Computed values

r2SCAN run on CuTi3 (Pm-3m) finished: maximum on-site magnetic moment = 0.35 μ_B, volume magnetization μ_0M = 0.27 T, modulus of the electron spin polarization P(E_F) = 35 %, magnetic energy difference ΔE = E_other − E_FM (lowest-energy other order) = 4.7 meV per magnetic atom
PBE run on MnP (P2_13) finished: D_calc = 6.29 g/cm^3, energy above the convex hull of competing phases = 103 meV atom⁻¹, cohesive energy per atom = 4.21 eV/atom; vs expt.: MnP (Pnma): density = 5.706 g/cm³ (X-ray)
r2SCAN run on Al3Mo (Immm) finished: maximum on-site magnetic moment = 0.52 μ_B, volume magnetization μ_0M = 0.00 T, modulus of the electron spin polarization P(E_F) = 0.0 %, magnetic energy difference ΔE = E_other − E_FM (lowest-energy other order) = -14 meV per magnetic atom
PBE run on AlNi5Si2 (Pbam) finished: mean atomic volume = 11.2 Å^3/atom
r2SCAN run on Al8Fe4V (I4/mmm) finished: D_calc = 4.51 g/cm^3, energy above the convex hull of competing phases = 10 meV atom⁻¹, cohesive energy per atom = 4.27 eV/atom, Fermi-level density of states = 0.37 per eV per atom
r2SCAN+U run on MnSO3·H2O (C2) finished: ΔH_f = -1.46 eV/atom
r2SCAN run on Sr2CoSbO6 (P4/m) finished: maximum on-site magnetic moment = 2.88 μ_B, volume magnetization μ_0M = 0.00 T, magnetic energy difference ΔE = E_other − E_FM (lowest-energy other order) = -190 meV per magnetic atom
r2SCAN+rVV10 run on ThCl2F2 (P21/m) finished: calculated band-gap energy = 3.98 eV
r2SCAN run on CdK6O4 (P6_3mc) finished: calculated band-gap energy = 2.16 eV
r2SCAN+U run on V2Mn3O8 (R-3m) finished: D_calc = 4.25 g/cm^3, energy above the convex hull of competing phases = 22 meV atom⁻¹
r2SCAN+rVV10 run on ThSbTe (I4/mmm) finished: D_calc = 8.96 g/cm^3, energy above the convex hull of competing phases = 24 meV atom⁻¹, cohesive energy per atom = 5.12 eV/atom, Fermi-level density of states = 0.38 per eV per atom
r2SCAN run on Pt5YP (P4/mmm) finished: ΔH_f = -0.87 eV/atom
r2SCAN+rVV10 run on Pd3SeS5 (P2_1) finished: net spin moment = 0.00 Bohr magnetons per atom
r2SCAN+rVV10 run on LiTiTe2 (R3m) finished: ΔH_f = -0.94 eV/atom
PBE run on yavapaiite-type BaGeP2O8 finished: calculated smallest direct band-gap energy E_g,dir = 4.18 eV
r2SCAN run on Os2SrB2 (Fddd) finished: ΔH_f = -0.23 eV/atom
r2SCAN+rVV10 run on La2LiSbN4 (I-4) finished: net spin moment = 0.00 Bohr magnetons per atom
r2SCAN run on Ti5Be6N9 (R-3m) finished: ΔH_f = -1.53 eV/atom
r2SCAN+D3 run on Hg5RbCl11 (C2/m) finished: mean atomic volume = 27.5 Å^3/atom
r2SCAN run on KPt2O6 (P-31m) finished: ΔH_f = -0.65 eV/atom
PBE+U run on VCr2F6 (C2) finished: mean atomic volume = 13.4 Å^3/atom
r2SCAN run on GaSc2Li (Fm-3m), element: Li finished: average binding energy of the Li atoms = 0.49 eV/atom, average voltage for full Li extraction = 0.49 V, volume expansion on Li insertion, relative to the empty host = 9.1 %, energy of the fully Li-extracted structure relative to competing phases = 211 meV atom⁻¹, absolute value of the relative volume change upon uptake of its lithium = 9.1 %
r2SCAN+rVV10 run on Ir2BaAs2 (P3_221) finished: net spin moment = 0.00 Bohr magnetons per atom
PBE run on Ni5CuP (P4/mmm) finished: D_calc = 8.02 g/cm^3, energy above the convex hull of competing phases = 46 meV atom⁻¹, cohesive energy per atom = 4.61 eV/atom, Fermi-level density of states = 0.93 per eV per atom
r2SCAN run on Cu2AuGa (P4/nmm) finished: ΔH_f = -0.08 eV/atom
r2SCAN run on CaLiF3 (R3c) finished: net spin moment = 0.00 Bohr magnetons per atom
r2SCAN run on EuTh(BO3)2 (R-3) finished: D_calc = 6.05 g/cm^3, energy above the convex hull of competing phases = 54 meV atom⁻¹, cohesive energy per atom = 6.97 eV/atom
r2SCAN run on Li2PO2N (Cmc21) finished: D_calc = 2.64 g/cm^3, energy above the convex hull of competing phases = -7 meV atom⁻¹, cohesive energy per atom = 4.89 eV/atom
HSEsol run on BiPbRbF6 (I4mm) finished: net spin moment = 0.00 Bohr magnetons per atom
r2SCAN+rVV10 run on TcGaI4Cl3 (P2_1/m) finished: ΔH_f = -0.68 eV/atom
HSE06 run on Cu2SrGeSe4 (Ama2) finished: calculated smallest direct band-gap energy E_g,dir = 1.85 eV
r2SCAN run on Nb6SbTe (Pm-3) finished: net spin moment = 0.00 Bohr magnetons per atom